First-principles data

At the harmonic transition-state theory on r2SCAN+rVV10//rev-vdW-DF2 level, the reaction CHCHCCH* + O* → CHCCHC* + OH* on the Ru(10$\bar{1}$1) surface (remark: the same calculation in rev-vdW-DF2 missed its lab check on barriers) shows a log10(k$_f$/s⁻¹) at 200 °C, per site at unit coverages of -1.4, a log10(k$_f$/s⁻¹) at 300 °C, per site at unit coverages of 1.2, a log10(k$_f$/s⁻¹) at 400 °C, per site at unit coverages of 3.0 and a log10 of the reverse rate coefficient in s⁻¹ per surface site at 300 °C, for unit coverages of the reacting species of 2.7. At the harmonic transition-state theory on optB88-vdW//rev-vdW-DF2 level, the reaction (CH3)3CN* + O* → CH3C(CH2)(CH3)N* + OH* on Mo(321) (remark: the same calculation in rev-vdW-DF2 missed its lab check on barriers) shows a log10(k$_f$/s⁻¹) at 200 °C, per site at unit coverages of -1.8, a log10(k$_f$/s⁻¹) at 300 °C, per site at unit coverages of 0.6, a log10(k$_f$/s⁻¹) at 400 °C, per site at unit coverages of 2.3 and a log10 of the reverse rate coefficient in s⁻¹ per surface site at 300 °C, for unit coverages of the reacting species of 2.2. At the harmonic transition-state theory on rev-vdW-DF2 level, the reaction RhCl(CO)2* → Rh(CO)2* + Cl* on Rh(111) precovered with 3.0 Cl per nm² (1.01 nm² cell) (remark: this method missed its lab check on clean surfaces' barriers; may be too fast, as any rise to the separated fragments isn't counted) shows a log10 of the forward rate constant in s⁻¹ at 200 °C of 7.8, a log10 of the forward rate constant in s⁻¹ at 300 °C of 8.6, a log10 of the forward rate constant in s⁻¹ at 400 °C of 9.2 and a decadic logarithm of the reactive sticking coefficient at 300 °C in the absence of blocking by the layer of 0.0.